rev-vdW-DF2//r2SCAN+rVV10 run on W(110) (clean surface), reaction acetone → C3H5O* + H* (by C-H scission), 1.13 nm² surface unit cell (remark: r2SCAN+rVV10 missed its lab check on barriers; the adsorbed molecule has a nearly broken bond) finished: activation barrier (from the adsorbed state) = 0.47 eV
r2SCAN+rVV10 run on α-cristobalite SiO2(101) with 4.9 single silanols per nm², reaction O-Hf(NEtMe)3* + glycol → O-Hf(NEtMe)2(OCH2CH2OH)* + HNEtMe (co-reactant's ligand exchange; following O-H* + Hf(NEtMe)4 → O-Hf(NEtMe)3* + HNEtMe; the grafted Hf is bonded to one O and one OH of the surface), 1.63 nm² cell (remark: this method missed its lab check on barriers) finished: activation barrier (from the adsorbed state) = 0.18 eV, transition-state energy (relative to the separated reactants) = -0.88 eV, reverse barrier (from the adsorbed products) = 1.00 eV, overall barrier (largest rise from any state to a later one, desorption included) = 0.93 eV
RPBE//r2SCAN+rVV10 run on hydrogen-passivated silicon (001) 2×1 surface with one buried Ge atom just under the reaction site, reaction SiCl2(g) + H* → SiHCl2* (insertion in a surface bond) at a surface Si atom, surface cell area 2.36 nm² (remark: not checked against measurements) finished: activation barrier (from the adsorbed state) = 0.44 eV, transition-state energy (relative to the separated reactants) = 0.72 eV, reverse barrier = 1.90 eV, overall barrier (largest rise from any state to a later one) = 0.72 eV
ωB97M-V//r2SCAN+rVV10 run on amorphous Si3N4 with 4.3 NH2 and 4.3 NH per nm², reaction N-H* + Ru(PhEt)(Et-chd) → N-Ru(Et-chd)(PhEt·H)* (Ru(PhEt)(Et-chd) = (1-ethyl-1,4-cyclohexadiene)(ethylbenzene)ruthenium) at a full inhibitor layer of acetic acid (bound by AcOH + NH2* → C2H3O2* + NH3; 4.3 per nm²), 1.16 nm² cell (remark: not checked against measurements; crowded by its periodic images; its edge-sharing tetrahedra may be unusually reactive; one patch of a glass that a learned potential made; the slab has a lower form) finished: activation barrier (from the adsorbed state) = 3.63 eV